[rVV10] BaAuF5 (space group P-1) (remark: doubtful): directionally averaged hole effective mass (harmonic mean) = 1.060 m₀